Ga3Sc2AlP3N3 (Cm) by DFT (PBEsol) => average distance between N and its 4 nearest neighbours 1.993 Å, average distance between P and its 4 nearest neighbours 2.449 Å